Calculated properties

Compound & Symmetry & System & Method & Remark & Result \\
\hline
a-InGaZnO4 & - & O atom (bonded to 2 In and 1 Ga; 3.80 Å from the defect) at an O vacancy (charge 0; the missing O was bonded to 2 In and 1 Zn; nearest metals In at 1.7 Å, In at 2.0 Å, Zn at 2.6 Å, Ga at 3.4 Å and Ga at 3.7 Å) & DFT (r2SCAN) & such values missed their lab check; a learned potential made the glass & electric quadrupole coupling constant C_Q of the O-17 nucleus 3.33 MHz; quadrupolar asymmetry 0.66 \\
EtOH adsorbed on Si(110), with one H on each top Si atom & - & molecularly adsorbed at 0.80 per nm² & r2SCAN+rVV10 & - & shortest non-bonded adsorbate O to surface Si distance 3.31 Å \\
NiAl & Pm-3m & free-standing 3.04 nm thick (110) film, 15 atomic layers, with 8.6 H atoms/nm² adsorbed in an ordered layer on the top face & DFT (r2SCAN) & not checked against measurements & hydrogen adsorption energy ΔE_ads per adatom (referenced to ½ H2, negative if favorable, without zero-point correction) -0.39 eV \\
Si36N22C28H54 model of a-SiCN:H at 39 at% H & - & reaction Si-CH3 + HCl → Si-Cl + CH4 of one molecule with one Si-CH3 bond, at one 1.87 Å bond picked for a low transition state and for a low product, with the attacked Si bonded to 2 N and 2 C, and the leaving C to 3 H and 1 Si at angles of 110°, 111° and 113° to the bond & rev-vdW-DF2 on r2SCAN+rVV10 geometries & the same calculation in r2SCAN+rVV10 missed its lab check on reaction energies; the glass is a bond-switching model & overall reaction energy from the separated molecule and glass to the reacted glass and gaseous by-product (negative if exothermic) -1.27 eV \\
4H-SiC (P63mc) with As on 2.78% of the Si sites (1.3×10²¹ cm⁻³) & - & periodic array of neutral dopants, site beside 4 C (quasi-cubic), at the undoped r2SCAN lattice, site symmetry 3m, no spin-orbit coupling & LAK on r2SCAN geometries & the same calculation in HSE06 missed its lab check; another form is close in energy, and other methods may prefer it & calculated Δ(E_C − E_V) on doping for the host-like band edges -0.053 eV \\
p(2×2) asymmetric-dimer structure of clean Si0.5Ge0.5(100) & - & PH3 adsorbed, 1.22 nm² periodic slab model & optB88-vdW//r2SCAN+rVV10 & not checked against measurements; one random arrangement of the alloy & molecular E_ads, negative for exothermic adsorption -1.07 eV \\
hydroxylated (001) surface of anatase TiO2 with 4.7 terminal OH groups per nm² & - & C atom (in C2H5S; bonded to 2 H, C and S) of the adsorbed product of the step OH* + EtSH → SEt* + H2O, θ = 0.78 nm⁻² & PBEsol ΔSCF on r2SCAN+rVV10 geometries & not checked against measurements; the real surface's full reconstruction is left out; the product may have lower forms & core-level C 1s binding-energy shift (relative to C bonded to 2 H, C and S in gaseous EtSH) -1.24 eV \\
gas-phase dissociation 4-NCC6H4NH2 → C7H5N2 (SMILES N#Cc1ccc([NH])cc1) + H & - & parent molecule: 4-aminobenzonitrile & ωB97M-V//ωB97X-D3(BJ) & not checked against measurements & bond dissociation energy (BDE) at 0 K 3.99 eV \\
BMe3 adsorbed on amorphous HfO2 with 6.7 OH per nm² & - & molecularly adsorbed at 0.84 per nm² & rev-vdW-DF2//r2SCAN+rVV10 & not checked against measurements; one small patch, and a learned potential made the glass & ΔE_ads (negative means binding) -0.67 eV \\
aluminum and tantalum co-doped HfO2, antipolar orthorhombic phase (Pbca), at 6.25% and 6.25% of cation sites, respectively & - & zero stress, one Hf28Al2Ta2O64 special quasirandom structure (SQS) & r2SCAN+rVV10 & - & mean Bader net atomic charge on aluminum 2.60 e; mean Bader net atomic charge on hafnium 2.73 e; mean Bader net atomic charge on tantalum 3.04 e; mean Bader net atomic charge on oxygen -1.37 e \\
Si–H oxidation in Si(SiH3)2F–H (Si cluster model) by H2O2(aq) & - & reactants plus 3 explicit H2O, etchant conc. 1 M, multistep oxidative route & r2SCAN-D4/SMD//B3LYP-D4 & this method missed its lab check & ΔG‡ at 25 °C (maximum rise in G from the reactants or any prior minimum) 62.1 kJ/mol; base-10 logarithm of the per-bond Eyring rate in s⁻¹ at 25 °C and an etchant concentration of 1 mol L⁻¹ 1.9 \\
V_O with added H near the a-SiO2/a-InGaZnO4 interface & - & depth in a-SiO2 = 0.3 Å, relative to interface 1 & hybrid DFT (HSE06) & one site in one model; a nearby site is lower; a lower state of another sort isn't counted; the passivant doesn't stay bonded at the defect; its depth differs with its charge; not checked against measurements & H binding energy relative to interstitial H 4.1 Å into a-SiO2, positive if bound, E_F at the VBM of a-InGaZnO4 0.44 eV \\
gas-phase reaction GeMe2F2 → GeMeF2 + Me & - & - & a collision-limit estimate on ωB97M(2)//PBE0-D3(BJ) & not checked against measurements & log₁₀ of the upper-bound high-pressure-limit rate coefficient in s⁻¹ at 200 °C -19.9; log₁₀ of the upper-bound high-pressure-limit rate coefficient in s⁻¹ at 300 °C -13.2; log₁₀ of the upper-bound high-pressure-limit rate coefficient in s⁻¹ at 400 °C -8.4 \\
free pair of neutral cadmium and tellurium atoms & - & lowest state found, classical two-body scattering using the repulsive portion of V(R), COM collision energy & scalar-relativistic MP2 & not checked against measurements & momentum transfer cross-section σ_mt at a collision energy of 100 eV 5.40 Å² \\
substitutional Pd at the Si site 0.3 Å below the Ni/Si-terminated NiSi(111) surface & - & b < a < c setting, Pd relaxes off-site & r2SCAN+rVV10 on rescaled rev-vdW-DF2 geometries & the same calculation in rev-vdW-DF2 missed its lab check on pure metals & Pd_Si defect formation energy with chemical potentials from solid Pd and solid Si 0.67 eV; energy change on moving the impurity to this site from an equivalent site 4.9 Å below the surface -0.78 eV \\
aqueous cleavage of the Si-H bond of Si(OSiH3)3-H (a cluster model of silicon's native oxide) by F⁻ & - & plus 3 explicit H2O, etchant conc. 1 M, proceeding associatively & LC-ωPBE-D3(BJ)/SMD//B3LYP-D4 & this method missed its lab check; the change with temperature is unreliable & base-10 logarithm of the per-bond Eyring rate in s⁻¹ at 80 °C and an etchant concentration of 1 mol L⁻¹ -1.4 \\
rearranged form of bare β-Si3N4(0001), after replacing 2 N by 3 O at 0.7 places per nm² & - & reaction 2 N(surface) + 3/2 O2(g) → 3 O(surface) + N2(g), in-plane supercell area: 1.50 nm2 & RPBE//r2SCAN+rVV10 & not checked against measurements; its edge-sharing tetrahedra may be unusually reactive & integral reaction energy at this coverage, averaged from zero coverage -9.58 eV \\
hydrolysis of the Si–C bond of Si(OSiH3)3-CH3 (a low-k organosilicate cluster model) in aqueous solution & - & in neat water with 3 additional explicit waters, associative route & r2SCAN-D4/SMD//B3LYP-D4 & this method missed its lab check; a structure keeps a stray imaginary mode & relative Gibbs energy of the intermediate adduct (25 °C, separated reactants taken as zero) 90.1 kJ/mol \\
non-crystalline In–Ga–Zn oxide with [In]:[Ga]:[Zn] = 2:1:2 & - & O atom (bonded to 1 In, 1 Ga and 2 Zn; 3.67 Å from the defect) at interstitial H (charge +1; as a hydroxyl; nearest metals Zn at 2.4 Å, Zn at 2.5 Å, In at 2.8 Å, Ga at 3.0 Å and In at 3.1 Å) & DFT (r2SCAN) & such values missed their lab check; a learned potential made the glass & electric quadrupole coupling constant C_Q of the O-17 nucleus 2.30 MHz; quadrupolar asymmetry 0.67 \\
the reaction RhCl3* → RhCl2* + Cl* on Al/Rh-terminated RhAl(110) & - & - & RPBE//rev-vdW-DF2 & this method puts whole depositions too far uphill & reaction energy relative to isolated adsorbed species, without coadsorbate interactions -0.97 eV \\
hexagonal wurtzite Al0.67Sc0.33N with a cation-site Zn fraction of 4.17% and an anion-site O fraction of 4.17% & - & zero stress, one Al30Sc16Zn2N46O2 special quasirandom structure (SQS) & DFT (PBEsol) & - & static k value perpendicular to the c-axis at fixed strain 10.02; static k value along c at fixed strain 15.61 \\
corundum (aluminum(III) oxide) & - & Mg at the Al position adjacent to H in an interstitial position (Mg(Al)–H(i)), ground-state configuration in each charge state & DFT (r2SCAN) & not checked against measurements & algebraically smallest eigenvalue of P_ij, the elastic dipole tensor, in the 0 charge state (positive if the crystal expands) 5.9 eV; second-largest principal component of the elastic dipole tensor for charge state 0 (positive if the defect expands the lattice) 11.5 eV; maximum eigenvalue of the elastic dipole tensor P_ij for q = 0 (positive = expansive) 12.5 eV \\
the aqueous oxidation of the Si-H bond of SiH2F-H by H2O2 & - & 3 further explicit waters, etchant at 1 mol/L, multistep oxidation & ωB97M-V/C-PCM//B3LYP-D4 & this method missed its lab check & ΔG‡ at 25 °C (maximum rise in G from the reactants or any prior minimum) 101.4 kJ/mol; base-10 logarithm of the per-bond Eyring rate in s⁻¹ at 25 °C and an etchant concentration of 1 mol L⁻¹ -5.0 \\
AlMe2Cl adsorbed on AlN(0001), with three F for every four top Al atoms & - & molecularly adsorbed at 1.00 per nm² & r2SCAN+rVV10 & the slab has an unscreened polarization field; at best metastable, as a reacted form is lower in r2SCAN+rVV10; a bond of the surface opens & shortest interfacial Cl-Al bond, adsorbate Cl to substrate Al 2.27 Å; shortest interfacial C-Al bond, adsorbate C to substrate Al 2.10 Å; shortest interfacial Al-F bond, adsorbate Al to substrate F 1.77 Å; maximum adsorption-induced Al–Cl bond length change 0.151 Å; maximum adsorption-induced Al–C bond length change 0.061 Å; maximum adsorption-induced C–H bond length change 0.013 Å \\